Simulation summary

When an In$_{Au}$ center in A15 AuV$_3$ (1 in every 8 substituted) is calculated with r2SCAN, the N(E) within ~0.4 eV of E$_F$ is 1.284 states/eV per atom.

We ran PBEsol on CuBaTe$_2$ (#129) and found that its N(E) within ~0.4 eV of E$_F$ is 0.303 states/eV per atom.

We ran rev-vdW-DF2 on Hf substituting for Ti in MoSi2-type Ti2Pd (I4/mmm) (1 in 18) and found that its N(E) within ~0.4 eV of E$_F$ is 0.794 states/eV per atom.

When a neutral Mg-on-Pd antisite in MgLaPdSi2 (I-4m2) (25-atom cell) is calculated with HSE03, the N(E) within ~0.4 eV of E$_F$ is 0.228 states/eV per atom.

We ran HSE06+D3(BJ) on a neutral Sb$_{As}$ center in Sb$_3$AsTe$_3$ (#12) (42-atom host supercell) and found that its N(E) within ~0.4 eV of E$_F$ is 0.112 states/eV per atom.

We ran PBEsol on Pd$_5$PtY$_2$ (#55) and found that its N(E) within ~0.4 eV of E$_F$ is 0.623 states/eV per atom.

We ran MS0 on Ga$_3$Pt$_2$La$_2$Ge$_3$ (#5) and found that its N(E) within ~0.4 eV of E$_F$ is 0.284 states/eV per atom.

When Au substituting for Pt (next to 3 Al and 5 Ru) in Ru3Pt4NiAl4 (Cm) (1 in 12) is calculated with HSEsol, the N(E) within ~0.4 eV of E$_F$ is 0.465 states/eV per atom.